When TaWSi (space group Pnma) is calculated with HSE, the average DOS within approximately ±0.4 eV of the Fermi level is 0.488 states/eV per atom.